DFT results

Q: What does r2SCAN give for the point defect P(O) in wurtzite zinc oxide (space group #186) (most favourable atomic arrangement for each defect charge) (remark: not checked against measurements)?
A: The relaxation volume ΔV_rel of the 0 charge state is 13.0 Å^3, the dE_f/dε for biaxial strain in the (001) plane, tension positive, q = 0 is -105 meV/%, the strain derivative of the defect formation energy for uniaxial stress along [100] (tensile strain positive), charge state 0, minimum over defect orientations is -47 meV/% and the strain derivative of the defect formation energy for uniaxial stress along [100] (tensile strain positive), charge state 0, maximum over defect orientations is -18 meV/%.